Calculated properties

When PbAlGaO₄ (Cc) is calculated with PBE0@PBE, the calculated bandgap energy is 5.7 eV.
We ran GFN1-xTB (tight binding) on a neutral Se vacancy (site 2 of 3) in NbWSSe3 (P3m1) (24-atom cell) and found that its electronic DOS in a window of about ±0.4 eV centered on the Fermi energy is 0.613 states/eV per atom.
When a (010)-oriented surface of InAl₃AsBi₃ (Cm) (slab thickness = 4.4 Å) is calculated with r2SCAN+rVV10, the conduction band minimum below the vacuum level is 3.5 eV.
When the (110) surface of MgHgS2 (P4/mmm) (13.6 Å film) is calculated with DFT-LDA, the electronic DOS in a window of about ±0.2 eV centered on the Fermi energy is 0.224 states/eV per atom.
We ran rev-vdW-DF2 on a (001)-oriented surface of pyrite-type platinum dibismuthide (Pa3̄) (slab thickness = 13.4 Å) and found that its work function Φ is 4.3 eV.
We ran GGA-PBE on B1 lead telluride and found that its a-axis length is 6.567 Å. In experiments on PbTe (Fm-3m), a = 6.443 Å (rock salt, 300 K).
We ran GGA-PBE on a (001)-oriented surface of Ta₄C₅ (I4/m) (slab thickness = 8.8 Å) and found that its electronic DOS in a window of about ±0.2 eV centered on the Fermi energy is 0.406 states/eV per atom.
We ran GGA-PBE on cubic palladium diselenide and found that its a-axis length is 6.268 Å, its density is 7.131 g/cm^3, its mean nearest-neighbour distance is 2.503 Å and its shortest interatomic distance is 2.441 Å. In experiments on PdSe2 (distorted pyrite-type orthorhombic, Pbca), the density is 6.77 g/cm³.